Simulation summary

r²SCAN run on Ti6AlSiC4 (space group P-6m2), +3% biaxial strain in the (0001) plane (remark: doubtful: the average over energy may be far from the value at the Fermi level itself, and can even change the other way) finished: density of states within about 0.4 eV of the Fermi level = 0.302 states/eV per atom
LDA run on Cu2CoSnSe4 (space group Fmm2), uniaxially strained by +3% along [001] finished: density of states within about 0.4 eV of the Fermi level = 0.550 states/eV per atom, largest spin moment on one atom = 1.735 μB
PBEsol run on CaMg4Y (space group P-6m2), biaxially strained by -0.8% in the (0001) plane finished: density of states within about 0.4 eV of the Fermi level = 0.835 states/eV per atom, energy relative to the unstrained cell = 0.888 meV/atom, mean in-plane stress, positive in tension = -0.650 GPa
PBEsol run on orthorhombic RuB2 finished: density of states within about 0.4 eV of the Fermi level = 0.248 states/eV per atom
TPSS run on Nb2MoRu9 (space group P4/mmm), at a pressure of 2 GPa finished: density of states within about 0.4 eV of the Fermi level = 1.020 states/eV per atom
r²SCAN run on Nb2WMoS8 (space group Pmm2), biaxially strained by -1% in the (010) plane finished: density of states within about 0.4 eV of the Fermi level = 0.406 states/eV per atom
PBE run on La4Ga2N5 (space group C2/m) finished: density of states within about 0.4 eV of the Fermi level = 0.128 states/eV per atom
PBEsol run on Hf3Nb3CN5 (space group P2/m) finished: density of states within about 0.4 eV of the Fermi level = 0.343 states/eV per atom
r²SCAN run on Ta3WMo4N4 (space group P4mm), +1.5% biaxial strain in the (001) plane, other dimensions held finished: density of states within about 0.4 eV of the Fermi level = 0.311 states/eV per atom
r²SCAN run on LiZn2O3 (space group C2/c) (remark: doubtful) finished: density of states within about 0.4 eV of the Fermi level = 0.574 states/eV per atom
r²SCAN run on TaNb2W3 (space group P1) finished: density of states within about 0.4 eV of the Fermi level = 0.685 states/eV per atom, energy relative to the Amm2 order = -3.913 meV/atom
PBEsol run on Ga3Al3NAs5 (space group Pm), uniaxially strained by +2.4% along [001] finished: density of states within about 0.4 eV of the Fermi level = 0.039 states/eV per atom, energy relative to the unstrained cell = 4.253 meV/atom, uniaxial stress, positive in tension = 2.760 GPa